Task: estimate the r2SCAN meta-GGA result for Ba2Ca2Mg [I4/mmm].
Answer: magnitude of the Ca quadrupole coupling constant 0.190 MHz, Ca NQR frequency ν_NQR (highest line) 0.041 MHz, principal component of the electric field gradient at the magnesium site 0.08 ×10²¹ V/m², η of the EFG at Mg 0.00, magnitude of the Mg quadrupole coupling constant 0.379 MHz and Mg NQR frequency ν_NQR (highest line) 0.114 MHz

Q: What does r2SCAN meta-GGA give for Sr₂Au₄Al₃Ge [P4̄m2]?
A: The magnitude of the Ge quadrupole coupling constant is 26.2 MHz and the Ge NQR frequency ν_NQR (highest line) is 4.36 MHz.

Task: estimate the r2SCAN+rVV10 result for CsBiSeS [R3m].
Answer: magnitude of the S quadrupole coupling constant 3.68 MHz and S NQR frequency ν_NQR (highest line) 1.84 MHz

Task: estimate the r2SCAN meta-GGA result for Cu₃InTiSe₄ [P2₁/m].
Answer: magnitude of the Ti quadrupole coupling constant 6.62 MHz and Ti NQR frequency ν_NQR (highest line) 1.42 MHz

Task: estimate the r2SCAN+rVV10 result for BaCuBi₂ [P4/nmm].
Answer: magnitude of the Cu quadrupole coupling constant 1.97 MHz and Cu NQR frequency ν_NQR (highest line) 0.985 MHz

Q: What does r2SCAN meta-GGA give for CaLaCu₄Si₂ [P6̄m2]?
A: The magnitude of the La quadrupole coupling constant is 40.8 MHz, the La NQR frequency ν_NQR (highest line) is 8.74 MHz, the principal component of the electric field gradient at the silicon site is 1.45 ×10²¹ V/m² and the η of the EFG at Si is 0.00.

Task: estimate the r2SCAN meta-GGA result for Sr₂Mn₂OSe₂F₂ [I4/mmm].
Answer: magnitude of the Mn quadrupole coupling constant 63.3 MHz, Mn NQR frequency ν_NQR (highest line) 19.0 MHz, principal component of the electric field gradient at the oxygen site -4.64 ×10²¹ V/m², η of the EFG at O 0.00, magnitude of the O quadrupole coupling constant 2.87 MHz and O NQR frequency ν_NQR (highest line) 0.862 MHz

Q: What does r2SCAN meta-GGA give for Rb₄MgCdSn₂ [C2/m]?
A: The magnitude of the Mg quadrupole coupling constant is 19.7 MHz, the Mg NQR frequency ν_NQR (highest line) is 5.88 MHz, the principal component of the electric field gradient at the cadmium site is -24.1 ×10²¹ V/m², the η of the EFG at Cd is 0.16, the principal component of the electric field gradient at the tin site is 5.16 ×10²¹ V/m² and the η of the EFG at Sn is 0.12.